| crystal | space group | system | functional | WF [eV] |
|---|---|---|---|---|
| (111)-oriented Ga₂ZnTa surface | Cmmm | - | PBEsol | 4.52 |
| Lu2CuAl | P4/mmm | (212) surface | PBEsol | 3.39 |
| (012)-oriented SnGa₂Ir₂ surface | Pcca | - | r2SCAN | 4.49 |
| Ca5Pt3 | I4/mcm | (411) surface | r2SCAN | 2.90 |
| (201)-oriented PtSc₂ surface | Pnma | - | r2SCAN | 3.08 |
| Al7Cr3Te14 | P-3 | (0001) surface | r2SCAN+rVV10 | 4.83 |
| (102)-oriented Cu₄KSe₃ surface | P4/mmm | - | r2SCAN | 4.58 |
| Zr3AlGe2Si3 | Cmcm | (132) surface | r2SCAN | 4.08 |
| (211)-oriented CsCl-type GaIr surface | Pm-3m | - | r2SCAN | 4.89 |
| (100)-oriented CoFeGe₂ surface | P2₁ | - | r2SCAN | 4.56 |
| (111)-oriented ZrHf₂CaN₄ surface | P2/m | - | r2SCAN | 1.78 |
| (0001)-oriented In₃Se₄ surface | R-3m | - | r2SCAN+rVV10 | 5.17 |
| (001)-oriented SnPt₂Sc₃Cs surface | I4/mmm | - | r2SCAN | 1.21 |
| (150)-oriented ZnHf surface | Cmcm | - | PBEsol | 4.06 |
| (10-10)-oriented GaCo₃Lu₂ surface | P6₃/mmc | - | r2SCAN | 3.34 |
| (210)-oriented ThSi surface | Pnma | - | r2SCAN+rVV10 | 3.39 |
| RhCuGa2 | P21 | (10-2) surface | r2SCAN+rVV10 | 4.70 |
| (0001)-oriented InTiB surface | P-6m2 | - | r2SCAN | 4.07 |
| (011)-oriented RuCoP₂ surface | P2₁/m | without spin polarization | r2SCAN | 5.28 |
| V3Co2B4 | Immm | (010) surface | r2SCAN | 4.30 |
| (110)-oriented L21 AlNbRu₂ surface | - | - | r2SCAN | 4.48 |
| (110)-oriented Ru₂HfSc surface | Fm-3m | - | r2SCAN | 4.20 |
| (10-11)-oriented AcO surface | R-3m | - | r2SCAN+rVV10 | 2.89 |
| (113)-oriented ordered TiGe₀.₅Si₁.₅ surface | Pmmn | - | r2SCAN | 4.47 |
| (001)-oriented Ru₄SrCsAs₄ surface | P4/mmm | - | r2SCAN | 0.82 |
| Pd4Pb | R-3m | (0001) surface | r2SCAN | 4.61 |
| (111)-oriented Pd₆FeLa₂ surface | Fm-3m | - | r2SCAN | 4.19 |
| (101)-oriented Ga₂CoNb₅ surface | I4/mcm | - | r2SCAN | 4.07 |
| (201)-oriented NbHfSc₂C₂N₂ surface | Cmmm | - | r2SCAN | 3.27 |
| (132)-oriented IrSc₃O surface | Cmcm | - | r2SCAN | 3.21 |
| (331)-oriented ZnIr₂Zr surface | Fm-3m | - | r2SCAN | 4.35 |
| (001)-oriented Ta₁₁Ni₅O₃₂ surface | Cmmm | - | r2SCAN | 3.99 |